Simulation summary

formula; case; functional; C_Q(¹⁷O) [MHz]; spin density integrated over the atom's Voronoi cell [electrons]
low quartz (silicon(IV) oxide); nitrogen-germanium pair (N_O–Ge_Si), charge +1, spin 1, about C1 symmetry, nucleus: O with 1 Si at 1.63 Å and 1 Ge at 1.71 Å, 2.7 Å from the atom with the most spin; r2SCAN on HSE06 geometries; -6.39; 0.040